DFT results

HSE06 (partly with r2SCAN force constants) + T-matrix and Boltzmann transport gives Rh on C's site in 4H-SiC (P63mc) (4H polytype, quasi-cubic (k) C site, charge +1, no free-carrier scattering, 1e20 defects/cm³, averaged over directions) (remark: the same calculation in r2SCAN missed its lab check on dopants that give free carriers; the defect's scattering is probably a little low; from a small supercell, whose images affect the defect strongly) a lattice thermal conductivity at room temperature with defect scattering from force-constant changes only of 233 W/m-K. PBEsol (partly with r2SCAN force constants) + T-matrix and Boltzmann transport predicts that the H interstitial (H_i) in β-Ga2O3 (charge +1, no free-carrier scattering, 1e20 defects/cm³, averaged over directions) (remark: the same calculation in r2SCAN missed its lab check on dopants that give free carriers; the defect's scattering is probably a little low; rough, as an atom is too loosely held to be harmonic) has a lattice thermal conductivity at room temperature with defect scattering from force-constant changes only (defect mass neglected) of 14.8 W/m-K. r2SCAN + T-matrix and Boltzmann transport predicts that Pt at the Ga position (PtGa) in GaN (gallium nitride) (neutral, 3 unpaired electrons, 1e20 defects/cm³, averaged over directions) (remark: this method missed its lab check; leaves out scattering by the defect's spin or reorientation) has a phonon thermal conductivity at room temperature with mean free paths limited to 20 nm by boundary scattering of 16.9 W/m-K, a phonon thermal conductivity at room temperature with mean free paths limited to 100 nm by boundary scattering of 36.2 W/m-K and a phonon thermal conductivity at room temperature with mean free paths limited to 1000 nm by boundary scattering of 60.1 W/m-K. HSE06 (partly with r2SCAN force constants) + T-matrix and Boltzmann transport gives P at the N position (PN) in AlN (aluminum nitride) (neutral, 1e20 defects/cm³, averaged over directions) (remark: the same calculation in r2SCAN missed its lab check) a phonon thermal conductivity at room temperature with mean free paths limited to 20 nm by boundary scattering of 29.4 W/m-K, a phonon thermal conductivity at room temperature with mean free paths limited to 100 nm by boundary scattering of 62.6 W/m-K and a phonon thermal conductivity at room temperature with mean free paths limited to 1000 nm by boundary scattering of 111 W/m-K. HSE06 (partly with r2SCAN force constants) + T-matrix and Boltzmann transport predicts that the F interstitial (F_i) in diamond (C) (charge +1, no free-carrier scattering, 1e20 defects/cm³) (remark: the same calculation in r2SCAN missed its lab check on dopants that give free carriers; from a small supercell, whose images affect the defect strongly; rough, as an atom is too loosely held to be harmonic) has a lattice thermal conductivity at room temperature with defect scattering from force-constant changes only (defect mass neglected) of 979 W/m-K. r2SCAN + T-matrix and Boltzmann transport gives Se on As's site in zinc-blende AlAs (F-43m) (charge +1, no free-carrier scattering, 1e20 defects/cm³) (remark: this method missed its lab check on dopants that give free carriers; the change in the bonds probably reaches beyond the atoms calculated) a lattice thermal conductivity κ_L at room temperature in the mass-only approximation for defect scattering of 99.6 W/m-K. HSE06 (partly with r2SCAN force constants) + T-matrix and Boltzmann transport predicts that the As vacancy in GaAs (gallium arsenide) (charge +3, no free-carrier scattering) (remark: the same calculation in r2SCAN missed its lab check on dopants that give free carriers; the defect's scattering is probably a little low; a lower structure may have been missed; this charge state may not be the stable one) has a lattice thermal conductivity (LTC) with 1 × 10^17 defects/cm^3 at room temperature of 46.0 W/m-K, a lattice thermal conductivity (LTC) with 1 × 10^18 defects/cm^3 at room temperature of 44.7 W/m-K, a 300 K lattice thermal conductivity at a defect density of 1E19 cm-3 of 35.8 W/m-K, a κ_ph (T = 300 K, N_def = 1 × 10²⁰ cm⁻³) of 16.8 W/m-K and a lattice thermal conductivity at room temperature for a defect concentration of 1 × 10²¹ cm⁻³ of 5.48 W/m-K. PBEsol (partly with r2SCAN force constants) + T-matrix and Boltzmann transport predicts that Fe at the In position (FeIn) in InP (indium phosphide) (neutral, 5 unpaired electrons, 1e20 defects/cm³) (remark: the same calculation in r2SCAN missed its lab check; leaves out scattering by the defect's spin or reorientation) has a lattice thermal conductivity κ_L at room temperature in the mass-only approximation for defect scattering of 34.6 W/m-K and a lattice thermal conductivity at room temperature with defect scattering from force-constant changes only of 34.5 W/m-K. PBEsol (partly with r2SCAN force constants) + T-matrix and Boltzmann transport predicts that Mo at the Al position (MoAl) in α-Al2O3 (charge +3, no free-carrier scattering, averaged over directions) (remark: the same calculation in r2SCAN missed its lab check on dopants that give free carriers; the defect's scattering is probably a little low; may not be converged in the phonon mesh) has a lattice thermal conductivity (LTC) with 1 × 10^17 defects/cm^3 at room temperature of 36.4 W/m-K, a lattice thermal conductivity (LTC) with 1 × 10^18 defects/cm^3 at room temperature of 36.2 W/m-K, a 300 K lattice thermal conductivity at a defect density of 1E19 cm-3 of 34.1 W/m-K, a κ_ph (T = 300 K, N_def = 1 × 10²⁰ cm⁻³) of 24.4 W/m-K and a lattice thermal conductivity at room temperature for a defect concentration of 1 × 10²¹ cm⁻³ of 11.3 W/m-K. r2SCAN + T-matrix and Boltzmann transport predicts that substitutional Nb (NbSi) in Si (charge +1, Nb relaxed off the site, no free-carrier scattering, 1e20 defects/cm³) (remark: this method missed its lab check on dopants that give free carriers) has a phonon thermal conductivity at room temperature with mean free paths limited to 20 nm by boundary scattering of 11.4 W/m-K, a phonon thermal conductivity at room temperature with mean free paths limited to 100 nm by boundary scattering of 19.4 W/m-K and a phonon thermal conductivity at room temperature with mean free paths limited to 1000 nm by boundary scattering of 29.8 W/m-K. HSE06 (partly with r2SCAN force constants) + T-matrix and Boltzmann transport gives Cu at the Mg position (CuMg) in MgO (magnesium oxide) (charge -1, no free-carrier scattering, 1e20 defects/cm³) (remark: the same calculation in r2SCAN missed its lab check on dopants that give free carriers) a lattice thermal conductivity κ_L at room temperature in the mass-only approximation for defect scattering of 47.0 W/m-K. r2SCAN + T-matrix and Boltzmann transport gives O at the As position (OAs) in InAs (indium arsenide) (charge +1, no free-carrier scattering, 1e20 defects/cm³) (remark: this method missed its lab check on dopants that give free carriers; the host's gap nearly or wholly closes in this functional; rough, as an atom is too loosely held to be harmonic) a lattice thermal conductivity κ_L at room temperature in the mass-only approximation for defect scattering of 21.7 W/m-K.